{"compound": "Pd5AuIn2", "space_group": "I4/mmm", "method": "optB88-vdW", "remark": "doubtful: the average over energy may be far from the value at the Fermi level itself, and can even change the other way", "DOS within ~0.2 eV of EF [states/eV per atom]": 0.521}
{"compound": "GaCuMg", "space_group": "No. 189", "method": "hybrid DFT (HSE06)", "DOS within ~0.2 eV of EF [states/eV per atom]": 0.259}
{"compound": "NiLa2O2", "space_group": "No. 139", "system": "on the lattice of La2NiN2", "method": "DFT (r2SCAN)", "DOS within ~0.2 eV of EF [states/eV per atom]": 0.468}
{"compound": "Al2Cu2Ag", "space_group": "No. 156", "method": "hybrid DFT (HSE06)", "DOS within ~0.2 eV of EF [states/eV per atom]": 0.211}
{"compound": "SnGe", "space_group": "No. 36", "method": "optB88-vdW", "DOS within ~0.2 eV of EF [states/eV per atom]": 0.509, "average electron speed at the Fermi level [10⁵ m/s]": 8.358}
{"compound": "PtAg7", "space_group": "No. 225", "system": "on the lattice of Rh7Pt", "method": "DFT-LDA", "DOS within ~0.2 eV of EF [states/eV per atom]": 0.229}
{"compound": "Cu2LaMg2", "space_group": "No. 139", "method": "DFT (r2SCAN)", "DOS within ~0.2 eV of EF [states/eV per atom]": 0.635, "isotropically averaged Drude plasma energy [eV]": 5.388, "in-plane Drude plasma frequency [eV]": 5.406, "ωp ∥ c [eV]": 5.353, "directionally averaged resistivity–mean free path product [10⁻¹⁶ Ω m²]": 10.74, "in-plane ρ0 × λ (⊥ c) [10⁻¹⁶ Ω m²]": 10.82}
{"compound": "LaYPd2", "space_group": "P4/mmm", "system": "on the lattice of LaYAg2", "method": "r2SCAN+SOC", "DOS within ~0.2 eV of EF [states/eV per atom]": 0.763, "average electron speed at the Fermi level [10⁵ m/s]": 4.869}
{"compound": "InAgAu4", "space_group": "No. 12", "method": "optB86b-vdW", "DOS within ~0.2 eV of EF [states/eV per atom]": 0.316}
{"compound": "AlNbMn", "space_group": "No. 194", "system": "on the lattice of TiNbAl", "method": "PBEsol+SOC", "remark": "doubtful", "DOS within ~0.2 eV of EF [states/eV per atom]": 0.761}
{"compound": "Ir3Si", "space_group": "No. 123", "method": "hybrid DFT (HSE06)", "DOS within ~0.2 eV of EF [states/eV per atom]": 0.915, "average electron speed at the Fermi level [10⁵ m/s]": 4.088, "Hill-averaged shear modulus GH [GPa]": 116.5, "Hill Young's modulus EH [GPa]": 312.7, "elastic modulus C11 [GPa]": 544.3, "elastic modulus C12 [GPa]": 149.8}
{"compound": "Al4CuPtRh2", "space_group": "No. 21", "method": "hybrid DFT (HSE06)", "DOS within ~0.2 eV of EF [states/eV per atom]": 0.240, "Hill-averaged shear modulus GH [GPa]": 90.50, "Hill Young's modulus EH [GPa]": 233.3, "Poisson's ratio (Voigt–Reuss–Hill average)": 0.289, "aggregate compressional wave velocity VP [km s⁻¹]": 5.914, "polycrystalline shear wave velocity [km s⁻¹]": 3.222}
{"compound": "Li3PdIr2", "space_group": "No. 65", "system": "on the lattice of Ir2PdZn3", "method": "DFT (r2SCAN)", "DOS within ~0.2 eV of EF [states/eV per atom]": 0.836}
{"compound": "In2BiSbTe6", "space_group": "No. 8", "method": "rVV10", "DOS within ~0.2 eV of EF [states/eV per atom]": 0.179}
{"compound": "GaInAl2", "space_group": "No. 123", "method": "DFT (PBEsol)", "remark": "doubtful", "DOS within ~0.2 eV of EF [states/eV per atom]": 0.408, "average electron speed at the Fermi level [10⁵ m/s]": 11.77}
{"compound": "LaCoP", "space_group": "I41md", "system": "+0.8% biaxial strain in the (001) plane", "method": "BEEF-vdW", "DOS within ~0.2 eV of EF [states/eV per atom]": 1.031, "strain energy per atom [meV per atom]": 1.312, "mean in-plane stress σ∥ (positive = tensile) [GPa]": 1.349}
{"compound": "NaCl-type BAs", "method": "DFT-LDA", "DOS within ~0.2 eV of EF [states/eV per atom]": 0.384, "average electron speed at the Fermi level [10⁵ m/s]": 12.14, "energy difference ΔE with respect to the zincblende phase [meV per atom]": 864.4}
{"compound": "GaPd2LaMg", "space_group": "No. 119", "method": "hybrid DFT (HSE06)", "DOS within ~0.2 eV of EF [states/eV per atom]": 0.478}
{"compound": "SnYCu", "space_group": "No. 186", "method": "hybrid DFT (HSE06)", "DOS within ~0.2 eV of EF [states/eV per atom]": 0.112}
{"compound": "Co2RbP2", "space_group": "No. 139", "system": "on the lattice of CsCo2P2", "method": "hybrid DFT (HSE06)", "DOS within ~0.2 eV of EF [states/eV per atom]": 0.219}
{"compound": "Hf2V2CN2", "space_group": "Imm2", "method": "DFT (r2SCAN)", "DOS within ~0.2 eV of EF [states/eV per atom]": 0.535}
{"compound": "AlZn2Ca", "space_group": "No. 166", "system": "on the lattice of CaCu2Al", "method": "DFT-LDA", "DOS within ~0.2 eV of EF [states/eV per atom]": 0.447, "average electron speed at the Fermi level [10⁵ m/s]": 6.869}
{"compound": "Ca2P", "space_group": "I41/amd", "method": "DFT (PBEsol)", "DOS within ~0.2 eV of EF [states/eV per atom]": 0.939, "isotropically averaged Drude plasma energy [eV]": 1.535, "in-plane Drude plasma frequency [eV]": 1.486, "ωp ∥ c [eV]": 1.630, "directionally averaged resistivity–mean free path product [10⁻¹⁶ Ω m²]": 30.68, "in-plane ρ0 × λ (⊥ c) [10⁻¹⁶ Ω m²]": 29.62}
{"compound": "In2Au2Y", "space_group": "No. 139", "method": "HSE12", "DOS within ~0.2 eV of EF [states/eV per atom]": 0.377}